Calculated properties

We ran rev-vdW-DF2 on a 2D sheet of GeSb2S4 (keeping the GeSb2Se4 lattice) and found that its average nearest-neighbour interatomic distance is 2.689 angstrom, its thickness excluding van der Waals radii is 9.655 angstrom and its mean first-shell distance at the S site is 2.757 angstrom. When trigonal Se ((0001)-plane biaxial strain: +2%, cell clamped out of plane) is calculated with PBE+D3(BJ), the average nearest-neighbour interatomic distance is 2.437 angstrom, the shortest Se nearest-neighbour distance is 2.437 angstrom and the longest center-to-vertex distance in the Se coordination polyhedron is 2.437 angstrom.